crystal & space group & system & functional & result \\
\hline
SiO2 & I4/mmm & +1.5% biaxial strain in the (001) plane, other dimensions held & DFT (PBE) & total energy per atom referenced to zero strain 6.210 meV atom⁻¹; mean in-plane stress (negative in compression) 3.763 GPa \\
monoclinic SnSi$_{7}$Ge$_{8}$ & Pm & -1% biaxial strain in the (100) plane & DFT (PBEsol) & total energy per atom referenced to zero strain 2.327 meV atom⁻¹; mean in-plane stress (negative in compression) -1.628 GPa \\
rhombohedral Al$_{3}$GaSb$_{4}$ & R3m & +1.5% biaxial strain in the (0001) plane & DFT (PBE) & total energy per atom referenced to zero strain 4.422 meV atom⁻¹; mean in-plane stress (negative in compression) 1.545 GPa \\
orthorhombic Cu$_{3}$Co$_{3}$La$_{2}$ & Pmmm & +2.4% biaxial strain in the (001) plane & PET-OMat-S (machine-learned potential) & total energy per atom referenced to zero strain 6.892 meV atom⁻¹; mean in-plane stress (negative in compression) 2.656 GPa \\
Pb2SeSO6 & Pm & under biaxial strain of -2% in the (010) plane & DFT (PBEsol) & total energy per atom referenced to zero strain 4.534 meV atom⁻¹; mean in-plane stress (negative in compression) -2.394 GPa \\
hexagonal AlTi$_{6}$SiC$_{4}$ & P-6m2 & +1% biaxial strain in the (0001) plane & PET-OMAD-S (machine-learned potential) & total energy per atom referenced to zero strain 2.733 meV atom⁻¹; mean in-plane stress (negative in compression) 3.551 GPa \\
YNbO4 & P2/c & -1% biaxial strain in the (010) plane & RPBE & total energy per atom referenced to zero strain 2.348 meV atom⁻¹; mean in-plane stress (negative in compression) -3.019 GPa \\
zinc-blende InAs & F-43m & +2.25% biaxial strain in the (110) plane & DFT (PBE) & total energy per atom referenced to zero strain 8.113 meV atom⁻¹; mean in-plane stress (negative in compression) 2.109 GPa \\
gamma-InSe & R3m & +0.5% biaxial strain in the (0001) plane & PBE+D3(BJ) & total energy per atom referenced to zero strain 0.332 meV atom⁻¹; mean in-plane stress (negative in compression) 0.373 GPa \\
orthorhombic TiHfPb$_{2}$O$_{6}$ & Pmm2 & +1.6% biaxial strain in the (001) plane & DFT (PBE) & total energy per atom referenced to zero strain 4.122 meV atom⁻¹; mean in-plane stress (negative in compression) 3.191 GPa \\
Ge5C3 & P-43m & +1% uniaxial strain along [001] & GFN1-xTB (tight binding) & total energy per atom referenced to zero strain 0.669 meV atom⁻¹; tension-positive uniaxial stress 1.424 GPa \\
rutile-type ZrO$_{2}$ & - & -1.5% biaxial strain in the (001) plane & PET-OMat-S+D3(BJ) (machine-learned potential) & total energy per atom referenced to zero strain 6.048 meV atom⁻¹; mean in-plane stress (negative in compression) -5.096 GPa \\
monoclinic Sn$_{3}$GeSi$_{2}$N$_{8}$ & Pm & +1.5% biaxial strain in the (010) plane, other dimensions held & PET-OMat-S+D3(BJ) (machine-learned potential) & total energy per atom referenced to zero strain 6.200 meV atom⁻¹; mean in-plane stress (negative in compression) 4.783 GPa \\
BaSrTi2O6 & Cm & +1.5% shear strain between [100] and [010] & DFT (PBEsol) & total energy per atom referenced to zero strain 0.253 meV atom⁻¹; shear stress τ 0.466 GPa \\
orthorhombic Nb$_{2}$ZrHfN$_{4}$ & Pmm2 & -1% biaxial strain in the (001) plane & PET-OMat-S (machine-learned potential) & total energy per atom referenced to zero strain 4.043 meV atom⁻¹; mean in-plane stress (negative in compression) -5.760 GPa \\
α-Si$_{3}$N$_{4}$ & - & -3.6% biaxial strain in the (0001) plane, other dimensions held & GFN1-xTB (tight binding) & total energy per atom referenced to zero strain 42.20 meV atom⁻¹; mean in-plane stress (negative in compression) -17.41 GPa \\
Hf2ZrNbO8 & Pmm2 & +2% biaxial strain in the (001) plane & PET-OMat-S (machine-learned potential) & total energy per atom referenced to zero strain 14.61 meV atom⁻¹; mean in-plane stress (negative in compression) 10.12 GPa \\
orthorhombic Ca$_{2}$K$_{3}$SbO$_{6}$ & Fddd & -3.6% uniaxial strain along [010], other dimensions held & DFT (PBEsol) & total energy per atom referenced to zero strain 10.73 meV atom⁻¹; tension-positive uniaxial stress -6.549 GPa \\
ScIn2GaO6 & R3 & -3% biaxial strain in the (10-10) plane & SevenNet-l3i5 (machine-learned potential) & total energy per atom referenced to zero strain 16.78 meV atom⁻¹; mean in-plane stress (negative in compression) -7.482 GPa \\
CuAu-type GaInP$_{2}$ & - & +1.5% biaxial strain in the (001) plane & PET-OMat-S (machine-learned potential) & total energy per atom referenced to zero strain 3.401 meV atom⁻¹; mean in-plane stress (negative in compression) 1.477 GPa \\
hexagonal MoWS$_{2}$Se$_{2}$ & P-6m2 & +3% biaxial strain in the (0001) plane & vdW-DF & total energy per atom referenced to zero strain 24.35 meV atom⁻¹; mean in-plane stress (negative in compression) 5.759 GPa \\
monoclinic Cd$_{4}$Mg$_{3}$SeTe$_{6}$ & Cm & +1% biaxial strain in the (001) plane & PET-OMat-S (machine-learned potential) & total energy per atom referenced to zero strain 0.980 meV atom⁻¹; mean in-plane stress (negative in compression) 0.460 GPa \\
beta-SnS & - & -1.5% biaxial strain in the (100) plane, other dimensions held & DFT (PBE) & total energy per atom referenced to zero strain 2.985 meV atom⁻¹; mean in-plane stress (negative in compression) -1.083 GPa \\
hexagonal Ti$_{3}$C$_{2}$Si & P6$_{3}$/mmc & +0.75% biaxial strain in the (11-20) plane & PET-MAD-S 1.6 (machine-learned potential) & total energy per atom referenced to zero strain 1.547 meV atom⁻¹; mean in-plane stress (negative in compression) 2.678 GPa \\